- Cr1 O3 Ti1 [R3c, no. 161]: DFT (r2SCAN) G 99.8 GPa, Young's modulus of elasticity 261 GPa
- Nb2 Ni4 O9 [P-3c1, no. 165]: r²SCAN+U G 71 GPa, Young's modulus of elasticity 188 GPa
- Li2 Ni1 O4 Pb1 [P4₁22, no. 91]: r²SCAN+U G 58 GPa, Young's modulus of elasticity 148 GPa
- Ca3SiO4I2 [P-1]: r²SCAN+rVV10 G 13 GPa, Young's modulus of elasticity 34 GPa